Relaxed structures from a DFT study of interstitial O near the interface of SiO2 on Si(110)

They can include metastable forms and reference structures, such as a clean host or a free molecule. Learned potentials proposed many of the starting structures, and made any amorphous part.

A periodic cell (H6O74Si152), relaxed in r2SCAN:
232
Lattice="10.8886 0 0 0 11.5491 0 -0.1241 0.8352 31.0585" pbc="T T T"
Si 1.535 4.107 0.516
Si 1.526 0.32 0.624
Si 7.936 2.158 0.65
Si 1.447 7.899 0.64
Si 2.882 6.052 0.669
Si 7.968 6.086 0.651
Si 2.736 9.866 0.713
Si 6.638 0.203 0.831
Si 2.916 2.208 0.777
Si 8.091 9.928 0.792
Si 6.68 4.134 0.855
Si 6.701 8.041 0.864
Si 0.034 4.105 2.426
Si 0.015 0.286 2.494
Si 9.505 2.19 2.453
Si 9.52 6.028 2.461
Si -0.003 7.946 2.53
Si 9.543 9.897 2.619
Si 4.07 6.035 2.699
Si 3.991 9.873 2.707
Si 5.345 0.238 2.76
Si 4.055 2.202 2.801
Si 5.403 4.114 2.79
Si 5.384 7.987 2.778
Si 1.285 0.263 4.514
Si 8.174 2.176 4.465
Si 1.279 4.106 4.475
Si 8.18 6.022 4.468
Si 1.286 7.943 4.524
Si 6.804 0.25 4.581
Si 2.63 2.186 4.628
Si 6.825 4.102 4.614
Si 2.646 6.024 4.556
Si 6.818 7.95 4.608
Si 2.624 9.876 4.588
Si 8.171 9.88 4.552
Si 9.479 2.166 6.436
Si 10.831 4.095 6.428
Si 9.477 6.019 6.442
Si 5.403 0.246 6.485
Si 10.837 0.246 6.462
Si 4.035 2.173 6.516
Si 5.412 4.092 6.507
Si 4.036 6.012 6.469
Si 5.404 7.939 6.499
Si 10.836 7.937 6.468
Si 4.032 9.867 6.486
Si 9.488 9.867 6.488
Si 1.312 0.235 8.395
Si 6.746 0.235 8.412
Si 2.668 2.163 8.434
Si 8.111 2.16 8.373
Si 1.302 4.085 8.367
Si 6.748 4.082 8.437
Si 2.672 6.003 8.393
Si 8.104 6.01 8.374
Si 1.31 7.927 8.398
Si 6.742 7.932 8.432
Si 2.672 9.855 8.419
Si 8.105 9.857 8.393
Si 9.466 2.15 10.306
Si 10.825 4.082 10.298
Si 4.02 5.994 10.325
Si 9.448 5.998 10.309
Si 10.829 7.918 10.33
Si 9.468 9.846 10.306
Si 5.373 11.777 10.328
Si 10.828 11.773 10.322
Si 4.013 2.152 10.368
Si 5.381 4.07 10.362
Si 5.374 7.921 10.356
Si 4.019 9.847 10.356
Si 8.094 2.135 12.234
Si 1.294 4.079 12.229
Si 8.073 5.983 12.24
Si 8.079 9.834 12.202
Si 6.723 11.765 12.244
Si 2.638 2.142 12.289
Si 6.71 4.041 12.306
Si 2.676 5.996 12.255
Si 1.303 7.916 12.267
Si 6.719 7.922 12.291
Si 2.659 9.845 12.29
Si 1.294 11.761 12.26
Si 9.477 2.118 14.137
Si 10.811 4.054 14.14
Si 9.455 5.996 14.137
Si 9.436 9.822 14.097
Si 4.067 6.005 14.167
Si 10.821 7.915 14.189
Si 10.81 11.724 14.173
Si 5.349 11.78 14.165
Si 3.911 2.082 14.275
Si 5.335 4.006 14.256
Si 5.377 7.961 14.252
Si 3.975 9.863 14.259
Si 1.366 4.018 15.997
Si 2.667 5.957 16.027
Si 8.041 6.021 16.01
Si 8.107 9.907 16.025
Si 6.746 11.811 16.048
Si 8.192 2.137 16.093
Si 1.292 7.863 16.136
Si 6.751 4.048 16.155
Si 6.718 7.985 16.218
Si 2.593 9.823 16.216
Si 2.519 1.966 16.263
Si 0.947 11.538 16.291
Si 9.784 10.212 17.642
Si 0.103 4.302 17.893
Si 9.437 6.075 17.857
Si 3.965 6.011 17.963
Si 10.733 8.057 17.999
Si 5.439 11.756 17.994
Si 4.065 2.128 18.105
Si 9.524 2.467 18.064
Si 5.36 4.13 18.092
Si 5.28 7.925 18.162
Si 3.952 9.944 18.19
O 8.292 3.003 19.013
O 9.044 10.752 19.058
O 1.061 4.386 19.239
O 8.469 5.728 19.156
O 6.513 11.626 19.241
O 3.038 6.109 19.323
H 3.266 2.08 19.368
O 6.208 4.358 19.505
O 0.826 11.508 19.482
O 6.075 7.625 19.589
O 3.111 10.262 19.595
Si 10.75 1.256 19.692
Si 7.811 4.361 19.747
Si 7.738 10.96 20.039
Si 1.893 5.386 20.203
Si 0.257 7.948 20.309
Si 1.795 10.617 20.473
O 7.274 9.58 20.742
O 0.934 6.55 20.79
H 9.79 8.015 20.891
O 1.075 9.231 20.887
O -0.06 2.067 20.98
Si 6.366 8.263 21.04
O 8.211 12.012 21.166
O 8.305 4.253 21.252
O 2.566 4.588 21.416
O 4.953 8.578 21.787
O 1.976 11.423 21.847
O 7.131 7.263 22.075
O 3.083 2.139 22.279
O 4.999 3.968 22.311
Si 3.395 3.714 22.464
Si 7.803 0.861 22.687
O 6.709 2.04 22.732
Si 8.778 4.632 22.735
O 9.287 6.177 22.849
Si 2.127 1.04 22.975
Si 6.139 3.422 23.342
O 9.981 3.717 23.255
Si 8.218 7.311 23.304
O 7.105 11.12 23.336
Si 4.662 8.485 23.387
O 9.113 1.227 23.531
O 8.586 8.896 23.472
O 0.8 1.699 23.608
O 7.398 4.412 23.585
O 3.436 9.444 23.755
O 4.218 6.994 23.892
H 0.598 9.702 23.872
Si 10.247 2.29 23.966
O 2.982 4.07 23.997
O 6.022 8.942 24.146
Si 7.403 9.79 24.179
O 2.841 11.884 24.258
O 0.992 9.976 24.702
O 5.379 3.242 24.772
O 7.878 6.889 24.848
Si 2.564 10.365 24.761
Si 3.951 3.827 25.283
Si 3.672 6.753 25.417
O 2.064 6.969 25.538
O 10.091 2.53 25.573
O 7.787 10.182 25.693
O 10.334 7.138 25.906
O 4.106 5.29 25.963
O 9.058 4.889 26.128
Si 8.853 6.491 26.086
H 6.596 0.8 26.313
O 3.302 2.757 26.287
O 4.398 7.869 26.317
O 3.01 10.137 26.303
Si 0.884 7.068 26.644
Si 9.481 3.455 26.743
Si 6.852 10.983 26.768
O 5.485 10.181 26.95
Si 4.17 9.29 27.048
O 8.169 2.804 27.449
O 8.18 7.064 27.44
O 1.428 1.343 27.559
O 0.992 5.798 27.628
O 1.088 8.342 27.611
Si 2.701 2.323 27.708
O 10.531 3.639 27.968
O 7.558 10.971 28.22
O 9.935 12.066 28.366
O 2.229 3.657 28.501
O 9.751 9.463 28.466
O 3.796 1.515 28.59
Si 0.856 4.512 28.572
O 3.915 8.906 28.603
O 7.444 4.97 28.74
Si 0.617 12.145 28.737
Si 7.497 3.371 28.806
Si 7.458 6.569 28.792
Si 0.431 9.201 28.794
O 5.967 2.88 28.898
O 5.939 7.135 28.867
O 1.187 10.634 28.889
Si 9.002 10.84 28.88
Si 4.788 7.994 29.623
Si 4.832 2.07 29.697
O 8.343 2.918 30.127
O 0.597 4.91 30.123
O 8.318 7.014 30.108
O 0.747 1.345 30.17
O 0.542 8.511 30.255
O 3.776 7.007 30.42
O 5.543 0.887 30.542
O 8.892 10.874 30.491
O 5.534 8.995 30.647
H 3.564 10.708 30.638
O 4.016 3.022 30.719
H 5.592 5.026 30.786

A periodic cell (H6O74Si152, charge +1, net moment 1 μB), relaxed in r2SCAN:
232
Lattice="10.8886 0 0 0 11.5491 0 -0.1241 0.8352 31.0585" pbc="T T T"
Si 1.519 4.079 0.522
Si 1.512 0.31 0.593
Si 7.94 2.148 0.606
Si 7.974 6.072 0.636
Si 2.869 6.026 0.677
Si 1.446 7.89 0.659
Si 2.737 9.859 0.684
Si 6.636 0.203 0.822
Si 2.92 2.192 0.752
Si 6.686 4.125 0.837
Si 8.083 9.921 0.799
Si 6.701 8.028 0.859
Si 9.513 2.192 2.418
Si 0.041 4.103 2.427
Si 9.534 6.035 2.443
Si 0.029 0.288 2.476
Si 0.012 7.949 2.543
Si 9.555 9.904 2.613
Si 4.077 6.034 2.693
Si 4.002 9.879 2.675
Si 5.359 0.24 2.754
Si 4.063 2.201 2.775
Si 5.414 4.108 2.77
Si 5.394 7.983 2.774
Si 8.199 2.186 4.434
Si 8.205 6.034 4.445
Si 1.306 0.278 4.486
Si 1.299 4.122 4.463
Si 1.311 7.961 4.522
Si 8.196 9.89 4.547
Si 6.829 0.267 4.565
Si 2.652 2.196 4.604
Si 6.848 4.119 4.587
Si 2.669 6.033 4.553
Si 6.84 7.966 4.595
Si 2.653 9.888 4.566
Si -0.02 0.266 6.433
Si 9.509 2.196 6.408
Si -0.023 4.117 6.415
Si 9.509 6.049 6.417
Si 5.443 0.269 6.469
Si 4.072 2.202 6.476
Si 5.451 4.115 6.479
Si 4.07 6.041 6.456
Si -0.017 7.961 6.463
Si 5.442 7.961 6.487
Si 4.071 9.898 6.455
Si 9.517 9.895 6.484
Si 8.153 2.192 8.35
Si 1.349 4.124 8.347
Si 1.356 0.276 8.352
Si 6.786 0.275 8.397
Si 2.719 2.196 8.387
Si 6.791 4.126 8.403
Si 2.721 6.039 8.381
Si 8.153 6.045 8.35
Si 1.36 7.975 8.381
Si 6.783 7.972 8.418
Si 2.725 9.893 8.387
Si 8.149 9.89 8.399
Si 4.069 2.206 10.308
Si 9.515 2.201 10.279
Si -0.009 4.122 10.275
Si 5.437 4.123 10.325
Si 4.066 6.052 10.316
Si 9.527 6.061 10.267
Si 0.006 7.974 10.31
Si 5.435 7.968 10.348
Si 4.069 9.898 10.326
Si 9.521 9.898 10.314
Si -0.005 11.818 10.274
Si 5.431 11.819 10.32
Si 2.702 2.204 12.213
Si 8.16 2.195 12.214
Si 1.332 4.134 12.216
Si 6.821 4.149 12.228
Si 2.704 6.049 12.232
Si 8.179 6.061 12.191
Si 8.17 9.895 12.244
Si 1.349 11.822 12.198
Si 6.804 11.818 12.23
Si 1.339 7.981 12.263
Si 6.802 7.979 12.275
Si 2.714 9.893 12.253
Si 4.154 2.232 14.056
Si 9.516 2.193 14.138
Si -0.032 4.121 14.142
Si 5.468 4.154 14.145
Si 9.494 6.067 14.137
Si -0.001 11.819 14.117
Si 5.444 11.822 14.145
Si 4.069 6.07 14.151
Si -0.03 7.981 14.195
Si 5.438 7.974 14.211
Si 4.081 9.893 14.181
Si 9.499 9.903 14.191
Si 1.532 11.877 15.904
Si 2.881 2.232 15.976
Si 1.416 4.08 15.995
Si 2.654 6.063 16.028
Si 8.081 6.063 16.02
Si 8.197 2.188 16.081
Si 6.784 4.107 16.097
Si 2.723 9.863 16.114
Si 8.076 9.899 16.083
Si 6.767 11.848 16.085
Si 1.276 7.988 16.164
Si 6.683 7.995 16.225
O 0.73 0.574 17.299
Si 9.514 5.949 17.849
Si 0.125 4.12 17.927
Si 4.114 2.217 18.001
Si 5.396 4.185 18.03
Si 3.947 6.027 17.964
Si 5.417 11.811 18.025
Si 9.463 2.344 18.103
Si 10.709 7.967 18.066
Si 9.322 9.893 18.059
Si 5.217 7.972 18.198
Si 3.908 10.018 18.174
Si 10.551 11.826 18.478
H 3.128 2.204 19.122
O 8.322 2.898 19.14
O 8.543 5.625 19.151
O 0.99 4.256 19.337
O 3.005 5.962 19.31
O 6.233 4.37 19.448
O 8.327 9.904 19.383
O 6.383 11.708 19.353
O 2.913 10.383 19.451
O 6.006 7.676 19.629
Si 7.818 4.306 19.756
O 0.513 11.519 19.83
Si 1.877 5.277 20.238
Si 7.327 10.792 20.293
Si 0.295 7.875 20.375
Si 1.685 10.614 20.503
O 0.958 6.463 20.84
O 1.151 9.144 20.913
H 9.836 7.952 20.97
Si 6.021 8.172 21.166
O 6.502 9.72 21.172
O 8.206 4.242 21.293
O 8.07 11.823 21.292
O 2.545 4.47 21.451
O 4.54 8.181 21.831
O 2.061 11.395 21.849
O 6.938 7.207 22.114
O 3.159 2.078 22.416
O 4.991 3.983 22.383
Si 3.399 3.674 22.542
Si 7.724 0.82 22.783
O 6.657 2.026 22.774
Si 8.726 4.627 22.754
O 9.175 6.19 22.843
Si 2.137 0.972 23.008
O 9.977 3.715 23.181
Si 8.064 7.286 23.299
O 0.754 1.709 23.421
Si 6.117 3.405 23.411
Si 4.394 8.336 23.44
O 9.086 1.252 23.504
O 8.374 8.881 23.453
O 7.019 11.192 23.604
O 7.401 4.362 23.668
O 3.149 9.265 23.832
Si 10.235 2.294 23.928
O 4.118 6.854 24.046
O 5.774 8.955 24.042
O 2.962 4.058 24.064
Si 7.191 9.727 24.214
O 2.697 11.789 24.345
H 0.319 9.266 24.667
O 0.754 10.121 24.682
O 5.358 3.243 24.845
Si 2.357 10.275 24.823
O 7.796 6.866 24.862
Si 3.914 3.785 25.357
O 10.118 2.547 25.534
Si 3.609 6.676 25.576
O 2.003 6.921 25.658
O 7.557 9.916 25.778
O 10.283 7.168 25.912
O 9.078 4.893 26.122
O 4.02 5.211 26.13
Si 8.804 6.487 26.077
O 3.262 2.666 26.306
H 6.65 12.255 26.314
O 4.353 7.832 26.413
O 2.832 10.01 26.354
Si 9.462 3.437 26.716
Si 0.795 7.019 26.722
Si 6.745 10.883 26.811
O 5.283 10.268 27.016
Si 4.049 9.263 27.108
O 8.123 2.797 27.382
O 8.143 7.041 27.44
O 1.371 1.282 27.569
Si 2.644 2.259 27.726
O 0.845 5.742 27.686
O 1.014 8.284 27.69
O 10.471 3.552 27.983
O 7.469 10.86 28.258
O 9.86 12.012 28.342
O 2.167 3.607 28.501
O 9.682 9.407 28.504
O 3.731 1.464 28.631
Si 0.78 4.434 28.602
O 7.379 4.944 28.714
O 3.833 8.876 28.67
Si 0.537 12.105 28.741
O 5.931 2.823 28.84
Si 7.452 3.344 28.751
Si 7.42 6.543 28.784
O 5.912 7.133 28.874
Si 0.356 9.162 28.854
O 1.107 10.598 28.935
Si 8.932 10.792 28.884
Si 4.759 7.972 29.645
Si 4.808 2.042 29.683
O 8.305 2.897 30.074
O 8.302 6.975 30.091
O 0.671 1.323 30.168
O 0.542 4.831 30.158
O 0.474 8.484 30.318
O 3.778 6.956 30.446
O 5.529 0.877 30.545
O 8.871 10.877 30.496
H 3.558 10.701 30.604
O 4.023 3.029 30.701
O 5.51 8.976 30.665
H 5.599 5.02 30.768

A periodic cell (H6O74Si152, charge -2), relaxed in r2SCAN:
232
Lattice="10.8886 0 0 0 11.5491 0 -0.1241 0.8352 31.0585" pbc="T T T"
Si 1.488 4.041 0.547
Si 1.479 0.267 0.623
Si 7.899 2.1 0.632
Si 2.83 5.986 0.702
Si 7.933 6.022 0.658
Si 1.41 7.847 0.677
Si 2.699 9.815 0.715
Si 6.596 0.153 0.832
Si 2.881 2.149 0.779
Si 8.045 9.873 0.823
Si 6.643 4.074 0.856
Si 6.666 7.979 0.878
Si 9.473 2.138 2.436
Si 0 4.052 2.444
Si 10.874 0.236 2.493
Si 9.495 5.98 2.456
Si 10.857 7.898 2.554
Si 9.514 9.849 2.631
Si 4.039 5.98 2.71
Si 3.968 9.826 2.699
Si 5.322 0.188 2.767
Si 4.027 2.147 2.793
Si 5.371 4.058 2.79
Si 5.355 7.933 2.788
Si 1.274 0.228 4.499
Si 8.162 2.141 4.456
Si 1.268 4.07 4.475
Si 8.166 5.988 4.463
Si 1.277 7.909 4.528
Si 6.801 0.217 4.575
Si 2.614 2.148 4.622
Si 6.816 4.069 4.598
Si 2.63 5.986 4.571
Si 6.809 7.917 4.603
Si 2.612 9.84 4.584
Si 8.159 9.842 4.566
Si 10.843 0.233 6.449
Si 9.488 2.158 6.415
Si 10.839 4.082 6.427
Si 9.488 6.011 6.421
Si 5.419 0.24 6.481
Si 4.056 2.172 6.481
Si 5.425 4.09 6.494
Si 4.052 6.013 6.459
Si 5.417 7.931 6.499
Si 10.845 7.925 6.473
Si 4.053 9.866 6.461
Si 9.498 9.859 6.493
Si 1.354 0.258 8.346
Si 1.345 4.11 8.339
Si 6.78 0.259 8.394
Si 2.703 2.183 8.391
Si 8.137 2.178 8.355
Si 6.787 4.111 8.399
Si 2.706 6.026 8.385
Si 8.136 6.033 8.357
Si 1.359 7.961 8.374
Si 6.778 7.96 8.415
Si 2.715 9.881 8.395
Si 8.136 9.879 8.41
Si 4.077 2.208 10.294
Si 9.529 2.202 10.262
Si -0.009 4.127 10.268
Si 5.436 4.125 10.32
Si 4.078 6.053 10.298
Si 9.541 6.067 10.251
Si 0.013 7.981 10.305
Si 5.436 7.973 10.346
Si 4.082 9.9 10.314
Si 9.537 9.9 10.294
Si 0 11.821 10.27
Si 5.433 11.825 10.319
Si 2.719 2.227 12.203
Si 8.182 2.223 12.2
Si 1.356 4.155 12.191
Si 6.849 4.174 12.201
Si 2.722 6.071 12.218
Si 8.199 6.087 12.176
Si 1.365 8.003 12.238
Si 6.827 8.003 12.247
Si 2.729 9.918 12.243
Si 8.189 9.916 12.225
Si 1.373 11.847 12.186
Si 6.834 11.842 12.21
Si 4.195 2.278 14.027
Si 9.555 2.23 14.111
Si -0.001 4.164 14.118
Si 5.504 4.205 14.118
Si 4.109 6.116 14.117
Si 9.532 6.107 14.107
Si 0.032 11.857 14.111
Si 5.478 11.87 14.129
Si -0.002 8.026 14.173
Si 5.469 8.022 14.184
Si 4.12 9.94 14.16
Si 9.53 9.948 14.165
Si 2.924 2.283 15.946
Si 1.579 11.924 15.875
Si 1.468 4.131 15.959
Si 2.698 6.118 15.998
Si 8.125 6.12 15.996
Si 8.234 2.238 16.055
Si 6.836 4.161 16.058
Si 1.327 8.043 16.127
Si 2.767 9.917 16.095
Si 8.113 9.953 16.059
Si 6.8 11.895 16.07
Si 6.724 8.047 16.196
O 0.813 0.621 17.303
Si 9.557 5.992 17.819
Si 0.169 4.168 17.879
Si 3.995 6.065 17.925
Si 4.159 2.272 17.967
Si 5.45 4.23 17.98
Si 10.751 8.016 18.022
Si 9.366 9.941 18.018
Si 5.444 11.853 18.008
Si 9.51 2.394 18.058
Si 5.257 8.016 18.16
Si 3.937 10.058 18.157
Si 10.594 11.875 18.44
H 3.185 2.283 19.103
O 8.402 2.928 19.153
O 8.619 5.658 19.156
O 1.018 4.3 19.312
O 3.078 5.972 19.303
O 6.289 4.408 19.41
O 8.378 9.954 19.366
O 6.401 11.742 19.36
O 2.938 10.402 19.462
O 6.043 7.699 19.609
Si 7.869 4.34 19.725
O 0.538 11.576 19.82
Si 1.918 5.313 20.198
Si 0.317 7.901 20.316
Si 7.358 10.816 20.264
Si 1.69 10.643 20.477
O 1.022 6.513 20.812
H 9.863 7.933 20.935
O 1.125 9.188 20.916
Si 6.062 8.189 21.136
O 6.552 9.733 21.163
O 8.194 4.275 21.287
O 8.087 11.833 21.301
O 2.548 4.494 21.438
O 4.584 8.193 21.821
O 2.036 11.391 21.866
O 6.969 7.223 22.103
O 3.138 2.087 22.406
O 4.987 3.975 22.376
Si 3.389 3.685 22.52
Si 8.717 4.627 22.746
Si 7.723 0.811 22.783
O 6.653 2.014 22.789
O 9.186 6.182 22.868
Si 2.13 0.977 23.007
O 9.96 3.7 23.178
Si 8.077 7.287 23.302
O 0.744 1.701 23.447
Si 6.109 3.4 23.407
Si 4.426 8.332 23.425
O 9.081 1.236 23.525
O 8.403 8.88 23.469
O 7.022 11.18 23.607
O 7.392 4.355 23.663
O 3.2 9.292 23.81
Si 10.221 2.291 23.942
O 2.952 4.059 24.047
O 4.106 6.856 24.027
H 0.423 9.57 23.96
O 5.803 8.931 24.054
Si 7.211 9.719 24.224
O 2.702 11.793 24.341
O 5.341 3.237 24.838
O 0.798 9.957 24.753
Si 2.388 10.268 24.816
O 7.772 6.862 24.858
Si 3.893 3.777 25.347
O 10.097 2.547 25.543
Si 3.579 6.669 25.552
O 1.973 6.896 25.627
O 7.571 9.917 25.785
O 10.243 7.122 25.922
O 9.011 4.865 26.121
O 4.005 5.207 26.108
Si 8.762 6.465 26.089
O 3.233 2.658 26.288
H 6.624 12.229 26.327
O 4.317 7.826 26.391
O 2.845 10.031 26.351
Si 9.427 3.425 26.733
Si 0.77 7.014 26.701
Si 6.743 10.861 26.828
O 5.292 10.222 27.022
Si 4.035 9.244 27.117
O 8.104 2.759 27.399
O 8.088 7.017 27.443
O 1.341 1.275 27.564
Si 2.62 2.247 27.718
O 0.843 5.738 27.672
O 1.004 8.278 27.663
O 10.449 3.564 27.981
O 7.465 10.843 28.269
O 9.845 11.987 28.36
O 2.149 3.602 28.474
O 9.674 9.386 28.497
O 3.713 1.444 28.603
Si 0.767 4.437 28.604
O 7.346 4.906 28.687
O 3.809 8.843 28.666
O 5.897 2.79 28.84
Si 7.42 3.307 28.771
Si 7.372 6.504 28.796
Si 0.351 9.14 28.847
Si 0.526 12.085 28.751
O 5.858 7.082 28.864
O 1.101 10.577 28.905
Si 8.924 10.763 28.911
Si 4.773 2.006 29.692
Si 4.721 7.93 29.661
O 8.271 2.864 30.085
O 8.253 6.929 30.095
O 0.669 1.295 30.171
O 0.531 4.818 30.153
O 0.472 8.456 30.299
O 3.728 6.924 30.445
O 5.496 0.835 30.534
O 8.851 10.827 30.514
H 3.509 10.652 30.623
O 3.966 2.983 30.692
O 5.492 8.932 30.656
H 5.572 4.969 30.771

A periodic cell (H6O74Si152, charge -2), relaxed in r2SCAN:
232
Lattice="10.8886 0 0 0 11.5491 0 -0.1241 0.8352 31.0585" pbc="T T T"
Si 1.551 4.157 0.538
Si 1.531 0.369 0.629
Si 7.961 2.207 0.639
Si 8.004 6.13 0.644
Si 2.899 6.099 0.704
Si 1.471 7.952 0.697
Si 2.761 9.923 0.718
Si 6.66 0.262 0.85
Si 2.935 2.257 0.768
Si 8.103 9.98 0.831
Si 6.711 4.186 0.857
Si 6.732 8.085 0.873
Si 9.535 2.255 2.442
Si 0.063 4.17 2.435
Si 0.048 0.355 2.503
Si 9.558 6.097 2.455
Si 0.029 8.015 2.566
Si 9.579 9.967 2.635
Si 4.11 6.097 2.712
Si 4.031 9.942 2.703
Si 5.377 0.31 2.77
Si 4.082 2.268 2.79
Si 5.439 4.174 2.789
Si 5.421 8.049 2.782
Si 1.327 0.335 4.512
Si 8.212 2.241 4.451
Si 1.318 4.178 4.476
Si 8.216 6.09 4.456
Si 1.33 8.014 4.544
Si 6.844 0.323 4.583
Si 2.665 2.257 4.616
Si 6.868 4.169 4.61
Si 2.682 6.091 4.561
Si 6.859 8.019 4.609
Si 2.663 9.946 4.583
Si 8.204 9.948 4.558
Si 9.52 2.231 6.419
Si -0.022 4.157 6.417
Si 9.517 6.086 6.427
Si -0.015 0.305 6.455
Si 5.432 0.299 6.471
Si 4.072 2.235 6.497
Si 5.446 4.146 6.487
Si 4.072 6.069 6.466
Si -0.016 8.001 6.471
Si 5.434 7.992 6.484
Si 4.068 9.926 6.479
Si 9.524 9.933 6.491
Si 8.133 2.201 8.336
Si 8.13 6.059 8.341
Si 1.349 0.282 8.386
Si 6.776 0.284 8.39
Si 2.701 2.205 8.399
Si 1.341 4.134 8.352
Si 6.785 4.135 8.407
Si 2.703 6.049 8.375
Si 1.352 7.982 8.393
Si 6.773 7.985 8.409
Si 2.707 9.902 8.399
Si 8.129 9.904 8.378
Si 10.825 4.109 10.248
Si 4.046 2.191 10.322
Si 9.485 2.181 10.263
Si 5.408 4.107 10.312
Si 4.052 6.036 10.301
Si 9.485 6.046 10.265
Si -0.037 7.956 10.304
Si 5.403 7.958 10.322
Si 4.046 9.887 10.337
Si 9.493 9.884 10.288
Si 5.401 11.809 10.289
Si 10.845 11.804 10.286
Si 2.63 2.17 12.193
Si 8.125 2.155 12.182
Si 1.279 4.094 12.175
Si 6.773 4.091 12.228
Si 2.65 5.994 12.186
Si 8.128 6.016 12.191
Si 6.756 7.943 12.249
Si 2.654 9.854 12.249
Si 8.126 9.852 12.2
Si 1.3 11.782 12.23
Si 6.766 11.783 12.194
Si 1.303 7.931 12.25
Si 5.314 11.79 14.039
Si 9.505 2.133 14.091
Si 4.003 2.156 14.085
Si 5.386 4.048 14.13
Si -0.042 4.061 14.123
Si 4.011 5.973 14.09
Si 9.482 5.998 14.116
Si 5.311 7.899 14.122
Si 9.465 9.826 14.134
Si -0.046 7.916 14.19
Si 3.981 9.846 14.2
Si -0.051 11.747 14.169
Si 7.832 9.817 15.812
Si 6.674 11.826 15.907
Si 8.189 2.103 16.015
Si 1.442 4.031 15.973
Si 6.778 4.01 16.038
Si 2.695 5.997 16.021
Si 8.042 5.989 15.972
Si 2.766 2.083 16.07
Si 6.582 7.858 16.082
Si 1.299 11.785 16.117
Si 1.291 7.91 16.166
Si 2.658 9.845 16.185
O 8.41 9.941 17.338
Si 9.461 5.896 17.815
Si 9.615 2.261 17.94
Si 0.136 4.148 17.857
Si 4.037 5.901 17.947
Si 4.161 2.067 18.004
Si 5.455 4.021 17.986
Si 5.54 11.685 17.952
Si 10.754 7.843 18.08
Si 5.274 7.867 18.128
Si 0.044 11.816 18.125
Si 4.019 9.913 18.161
Si 9.634 9.904 18.365
O 8.57 5.461 19.149
H 3.267 2.086 19.204
O 8.592 2.704 19.171
O 6.658 11.538 19.172
O 0.923 4.34 19.326
O 3.116 5.82 19.313
O 6.353 4.06 19.391
O 1.04 11.685 19.453
O 6.118 7.663 19.567
O 3.217 10.223 19.6
Si 7.934 4.081 19.716
O 8.883 10.091 19.819
Si 1.918 5.261 20.219
Si 0.387 7.848 20.338
Si 7.531 10.826 20.322
Si 1.857 10.643 20.386
O 1.093 9.262 20.758
O 1.179 6.535 20.896
H 9.964 7.856 21.011
Si 6.134 8.174 21.092
O 6.662 9.704 21.111
O 8.237 4.086 21.288
O 2.504 4.389 21.441
O 7.971 11.987 21.356
O 4.66 8.185 21.791
O 2.015 11.394 21.812
O 7.024 7.199 22.063
O 3.155 2.055 22.448
O 4.969 3.98 22.406
Si 3.377 3.655 22.548
Si 8.735 4.578 22.72
O 9.214 6.133 22.79
Si 7.674 0.842 22.879
Si 2.116 0.947 22.988
O 6.578 2.008 22.964
O 9.976 3.686 23.218
Si 8.136 7.259 23.255
O 0.72 1.655 23.428
Si 4.49 8.316 23.395
O 8.464 8.855 23.431
Si 6.09 3.452 23.464
O 9.041 1.252 23.618
O 7.395 4.391 23.636
O 7.033 11.133 23.627
O 3.275 9.296 23.772
H 0.457 9.493 23.928
Si 10.229 2.277 23.978
O 4.137 6.855 24.02
O 5.873 8.873 24.04
O 2.934 4.062 24.064
Si 7.273 9.67 24.217
O 2.681 11.758 24.315
O 0.838 9.866 24.724
O 7.847 6.852 24.819
Si 2.416 10.227 24.783
O 5.349 3.367 24.907
Si 3.87 3.836 25.379
O 10.164 2.56 25.58
Si 3.602 6.729 25.55
O 2.01 7.026 25.613
O 7.643 9.868 25.778
O 10.289 7.176 25.916
O 9.085 4.898 26.117
O 3.94 5.263 26.143
Si 8.819 6.494 26.071
O 3.245 2.693 26.311
O 2.874 10.027 26.322
H 6.784 12.235 26.252
O 4.388 7.864 26.378
Si 9.492 3.464 26.749
Si 0.813 7.083 26.699
Si 6.824 10.871 26.776
O 5.335 10.302 26.921
Si 4.103 9.297 27.079
O 8.157 2.818 27.412
O 8.131 7.062 27.414
O 1.379 1.325 27.594
O 0.921 5.772 27.62
O 1.03 8.315 27.705
Si 2.656 2.295 27.752
O 10.501 3.626 28.006
O 7.499 10.86 28.242
O 9.877 12.039 28.351
O 2.195 3.653 28.51
O 9.706 9.436 28.521
O 3.76 1.506 28.634
Si 0.826 4.51 28.603
O 3.901 8.942 28.64
O 7.394 4.98 28.69
O 5.947 2.864 28.836
Si 7.47 3.381 28.775
Si 7.431 6.578 28.785
Si 0.551 12.141 28.772
O 5.924 7.171 28.863
Si 0.382 9.196 28.876
O 1.13 10.635 28.925
Si 8.952 10.818 28.905
Si 4.829 2.09 29.703
Si 4.794 8.033 29.653
O 8.323 2.951 30.091
O 0.596 4.945 30.14
O 8.32 7.016 30.077
O 0.683 1.358 30.189
O 0.508 8.536 30.338
O 3.787 7.044 30.441
O 8.876 10.925 30.503
O 5.561 0.932 30.554
O 5.564 9.039 30.645
H 3.565 10.758 30.623
O 4.032 3.084 30.695
H 5.634 5.081 30.777
